First-principles data

* Ca3N2 (Pbca), temperature: 300: Boltzmann equation in the hybrid HSE06 orientationally averaged κ$_{ph}$ at T = 300 K from the BTE with HSE06 force constants 4.51 W/(m K), lowest directional lattice thermal conductivity at 300 K from the Boltzmann transport equation with HSE06 4.20 W/(m K), anisotropy factor κ$_{lat}$(max)/κ$_{lat}$(min) at T = 300 K from the BTE with the HSE06 hybrid functional 1.18, average phonon linewidth as a percentage of frequency at 300 K from a BTE calculation at the HSE06 level 2.25 %, relative coherence contribution to the lattice thermal conductivity at 300 K (BTE, HSE06) 15.29 %
* AgIn$_3$Sb$_2$Te$_2$ (P$\bar{4}$m2, tetragonal), temperature: 300: Boltzmann equation in the hybrid HSE06 (remark: k-mesh untested) orientationally averaged κ$_{ph}$ at T = 300 K from the BTE with HSE06 force constants 3.47 W/(m K), lowest directional lattice thermal conductivity at 300 K from the Boltzmann transport equation with HSE06 2.31 W/(m K), anisotropy factor κ$_{lat}$(max)/κ$_{lat}$(min) at T = 300 K from the BTE with the HSE06 hybrid functional 1.76
* Ni2Cr2Ge2O9 (P-3c1), temperature: 300: Boltzmann equation in the hybrid HSE06 (remark: without scattering by spins) orientationally averaged κ$_{ph}$ at T = 300 K from the BTE with HSE06 force constants 21.61 W/(m K), lowest directional lattice thermal conductivity at 300 K from the Boltzmann transport equation with HSE06 20.82 W/(m K), anisotropy factor κ$_{lat}$(max)/κ$_{lat}$(min) at T = 300 K from the BTE with the HSE06 hybrid functional 1.11
* CuAlF$_5$ (C2/c, monoclinic), temperature: 300: Boltzmann equation in the hybrid HSE06 (remark: without scattering by spins) orientationally averaged κ$_{ph}$ at T = 300 K from the BTE with HSE06 force constants 3.82 W/(m K), lowest principal lattice thermal conductivity κ$_{lat}$ at T = 300 K with the HSE06 hybrid functional 2.34 W/(m K), HSE06 anisotropy ratio (max/min) of the lattice thermal conductivity at 300 K 2.4
* CoAuO$_2$ (R$\bar{3}$m, rhombohedral), temperature: 300: Boltzmann equation in the hybrid HSE06 orientationally averaged κ$_{ph}$ at T = 300 K from the BTE with HSE06 force constants 74.29 W/(m K), lowest directional lattice thermal conductivity at 300 K from the Boltzmann transport equation with HSE06 48.21 W/(m K), anisotropy factor κ$_{lat}$(max)/κ$_{lat}$(min) at T = 300 K from the BTE with the HSE06 hybrid functional 1.81, average phonon linewidth as a percentage of frequency at 300 K from a BTE calculation at the HSE06 level 0.46 %, relative coherence contribution to the lattice thermal conductivity at 300 K (BTE, HSE06) 0.11 %
* BeScAlTiO$_6$ (Pna2$_1$, orthorhombic), temperature: 300: Boltzmann equation in the hybrid HSE06 orientationally averaged κ$_{ph}$ at T = 300 K from the BTE with HSE06 force constants 9.26 W/(m K), lowest directional lattice thermal conductivity at 300 K from the Boltzmann transport equation with HSE06 8.13 W/(m K), anisotropy factor κ$_{lat}$(max)/κ$_{lat}$(min) at T = 300 K from the BTE with the HSE06 hybrid functional 1.22, average phonon linewidth as a percentage of frequency at 300 K from a BTE calculation at the HSE06 level 1.38 %, relative coherence contribution to the lattice thermal conductivity at 300 K (BTE, HSE06) 9.07 %
* lutetium oxyhydride (F$\bar{4}$3m, cubic), temperature: 300: Boltzmann equation in the hybrid HSE06 orientationally averaged κ$_{ph}$ at T = 300 K from the BTE with HSE06 force constants 31.35 W/(m K), lowest principal lattice thermal conductivity κ$_{lat}$ at T = 300 K with the HSE06 hybrid functional 31.3 W/(m K), anisotropy factor κ$_{lat}$(max)/κ$_{lat}$(min) at T = 300 K from the BTE with the HSE06 hybrid functional 1.00, average phonon linewidth as a percentage of frequency at 300 K from a BTE calculation at the HSE06 level 0.98 %, relative coherence contribution to the lattice thermal conductivity at 300 K (BTE, HSE06) 0.35 %
* BeTa$_2$SiO$_8$ (I$\bar{4}$m2, tetragonal), temperature: 300: Boltzmann equation in the hybrid HSE06 orientationally averaged κ$_{ph}$ at T = 300 K from the BTE with HSE06 force constants 14.95 W/(m K), lowest principal lattice thermal conductivity κ$_{lat}$ at T = 300 K with the HSE06 hybrid functional 13.7 W/(m K), anisotropy factor κ$_{lat}$(max)/κ$_{lat}$(min) at T = 300 K from the BTE with the HSE06 hybrid functional 1.14, average phonon linewidth as a percentage of frequency at 300 K from a BTE calculation at the HSE06 level 1.30 %, relative coherence contribution to the lattice thermal conductivity at 300 K (BTE, HSE06) 2.62 %
* ordered MgSe$_{0.5}$S$_{0.5}$ (I$\bar{4}$2d, tetragonal), temperature: 300: Boltzmann equation in the hybrid HSE06 orientationally averaged κ$_{ph}$ at T = 300 K from the BTE with HSE06 force constants 13.81 W/(m K), lowest principal lattice thermal conductivity κ$_{lat}$ at T = 300 K with the HSE06 hybrid functional 13.6 W/(m K), anisotropy factor κ$_{lat}$(max)/κ$_{lat}$(min) at T = 300 K from the BTE with the HSE06 hybrid functional 1.02, average phonon linewidth as a percentage of frequency at 300 K from a BTE calculation at the HSE06 level 0.74 %, relative coherence contribution to the lattice thermal conductivity at 300 K (BTE, HSE06) 1.34 %
* monoclinic GaAlO$_3$, temperature: 300, grain: 20: Boltzmann equation in the hybrid HSE06 orientationally averaged κ$_{ph}$ at T = 300 K from the BTE with HSE06 force constants 25.77 W/(m K), lowest directional lattice thermal conductivity at 300 K from the Boltzmann transport equation with HSE06 19.35 W/(m K), anisotropy factor κ$_{lat}$(max)/κ$_{lat}$(min) at T = 300 K from the BTE with the HSE06 hybrid functional 1.79, average phonon linewidth as a percentage of frequency at 300 K from a BTE calculation at the HSE06 level 0.96 %, relative coherence contribution to the lattice thermal conductivity at 300 K (BTE, HSE06) 1.11 %, HSE06 mean lattice thermal conductivity κ$_{lat}$ at 300 K including boundary scattering in 20 nm grains 8 W/(m K)
* CuBe$_4$AlO$_6$ (R$\bar{3}$m, rhombohedral), temperature: 300: Boltzmann equation in the hybrid HSE06 orientationally averaged κ$_{ph}$ at T = 300 K from the BTE with HSE06 force constants 99.64 W/(m K), lowest directional lattice thermal conductivity at 300 K from the Boltzmann transport equation with HSE06 44.07 W/(m K), anisotropy factor κ$_{lat}$(max)/κ$_{lat}$(min) at T = 300 K from the BTE with the HSE06 hybrid functional 2.89, average phonon linewidth as a percentage of frequency at 300 K from a BTE calculation at the HSE06 level 0.31 %, relative coherence contribution to the lattice thermal conductivity at 300 K (BTE, HSE06) 0.33 %
* MgNi$_3$O$_7$ (R$\bar{3}$, rhombohedral), temperature: 300: Boltzmann equation in the hybrid HSE06 orientationally averaged κ$_{ph}$ at T = 300 K from the BTE with HSE06 force constants 44.80 W/(m K), lowest directional lattice thermal conductivity at 300 K from the Boltzmann transport equation with HSE06 10.45 W/(m K), anisotropy factor κ$_{lat}$(max)/κ$_{lat}$(min) at T = 300 K from the BTE with the HSE06 hybrid functional 5.93, average phonon linewidth as a percentage of frequency at 300 K from a BTE calculation at the HSE06 level 0.51 %, relative coherence contribution to the lattice thermal conductivity at 300 K (BTE, HSE06) 1.06 %